Simulation summary

Task: estimate the transition-state theory on HSE06-D3(BJ)//r2SCAN+rVV10 with a CCSD(T) cluster correction result for the etch step (*O)Si(OH)3 + H2O(g) + H2O(g) → *OH + H2O(g) + Si(OH)4(g) (H2O breaking the last Si-O back bond, with a second H2O as the proton's relay; once the site has reacted with 2 H2O) on amorphous SiO2 with 1.4 free OH per nm² (at the Si that starts bonded to O at 1.62, O at 1.62, O at 1.63 and O at 1.64 Å, whose 1.64 Å bond breaks, 1.45 nm² cell) (remark: r2SCAN+rVV10 missed its lab check on barriers; a higher saddle may lie on the way; one patch of a glass that a learned potential made; one site of one small amorphous model; the products lie above the transition state; the surface is metastable, as it has a lower form).
Answer: log10 of the forward rate constant (s⁻¹) at 25 °C, starting from the adsorbed reactant -8.7, log10 of the forward rate constant (s⁻¹) at 250 °C, starting from the adsorbed reactant 0.1 and log10 of the forward rate constant (s⁻¹) at 600 °C, starting from the adsorbed reactant 4.7

Task: estimate the transition-state theory on HSE06-D3(BJ)//r2SCAN+rVV10 with a ωB97M-V cluster correction result for the etch step (*Ge)2(*GeH)Ge(OH) + HF(g) + HF(g) → (*Ge)2GeF(OH) + *GeH2 + HF(g) (HF breaking the Ge-Ge dimer bond, with a second HF as the proton's relay) on Ge(100)-(2×1) saturated with coadsorbed OH and H (one of each per dimer, OH in a same-side arrangement along the row) (at the Ge coordinated before reaction to one O (1.80 Å) and three Ge (2.44, 2.45, 2.51 Å), the 2.51 Å bond breaking, 1.28 nm² cell) (remark: r2SCAN+rVV10 missed its lab check on barriers; the relay never takes the proton).
Answer: log10 of the forward rate constant (s⁻¹) at 25 °C, starting from the adsorbed reactant -16.5, log10 of the forward rate constant (s⁻¹) at 250 °C, starting from the adsorbed reactant -3.4 and log10 of the forward rate constant (s⁻¹) at 600 °C, starting from the adsorbed reactant 3.6